DFT results

amorphous Si2N2O with 1.7 NH2, 3.4 OH and 3.4 NH per nm², reaction N-H* + GeCl4 → N-GeCl3* + HCl, 1.18 nm² cell, gas at 10 Pa | transition-state theory on ωB97M-V//r2SCAN+rVV10 (remark: r2SCAN+rVV10 missed its lab check on sticking probabilities; includes a surface proton's move; its edge-sharing tetrahedra may be unusually reactive; one patch of a glass that a learned potential made; the slab has a lower form) | log10 of the net turnover frequency in s⁻¹ at 150 °C, neglecting competing reactions -2.3 | log10 of the net turnover frequency in s⁻¹ at 250 °C, neglecting competing reactions -2.1 | log10 of the net turnover frequency in s⁻¹ at 350 °C, neglecting competing reactions -1.9 | log10 of the net turnover frequency in s⁻¹ at 450 °C, neglecting competing reactions -1.7
single N-for-O substitution in an amorphous oxide with cation composition In:Ga:Zn = 2:3:1, O site with bonds of 1.86 Å to Ga, 2.05 Å to Zn, and 2.10 and 2.30 Å to In before substitution | DD-PBE0 (remark: a learned potential made the glass; not checked against measurements, and a related check on crystals missed; a single hole may be bound too weakly; one site in one model) | effective correlation energy U -1.07 eV